Calculated properties

Compound	Symmetry	Case	Method	Surface energy [J/m2]
TiV3	Fm-3m	(100) surface	r2SCAN	2.0